First-principles data

We ran PBE+U on NaCr3Ni2O8 (Cm, monoclinic) and found that its magnetization M is 0.5 μB/atom.